{"compound": "cubic trinickel silicide", "space_group": "No. 221", "system": "Sᵢ, in 1 bar H₂S + 1 bar H₂, provided no compound precipitates", "method": "PBEsol on rescaled r2SCAN geometries", "remark": "not checked against measurements; the small cell strains the interstitial, raising its energy", "log10 of the solubility in S atoms per host atom (100 °C)": -57.1, "log10 of the solubility in S atoms per host atom (400 °C)": -32.7, "log10 of the solubility in S atoms per host atom (800 °C)": -21.2}
{"compound": "cubic titanium carbide", "space_group": "No. 225", "system": "Sᵢ, S on the C site with the host atom pushed off it, p(H₂S) = p(H₂) = 1 bar, assuming no compound formation", "method": "r2SCAN meta-GGA", "remark": "not checked against measurements; the lowest interstitial has a host atom off its site, which may take a high barrier to reach; in the undisturbed crystal it would dissolve less, bind to vacancies much more strongly and perhaps move faster", "log10 of the solubility in S atoms per host atom (100 °C)": -45.9, "log10 of the solubility in S atoms per host atom (400 °C)": -26.2, "log10 of the solubility in S atoms per host atom (800 °C)": -16.9}
{"compound": "cubic purple plague", "space_group": "No. 225", "system": "Sᵢ, kick-out configuration with S on the Au site, in equilibrium with 1 bar S₂, provided no compound precipitates", "method": "RPBE on rescaled r2SCAN geometries", "remark": "not checked against measurements; the lowest interstitial has a host atom off its site, which may take a high barrier to reach; in the undisturbed crystal it would dissolve less, bind to vacancies more strongly and perhaps move faster", "log10 of the solubility in S atoms per host atom (100 °C)": -23.2, "log10 of the solubility in S atoms per host atom (400 °C)": -14.7, "log10 of the solubility in S atoms per host atom (800 °C)": -10.7}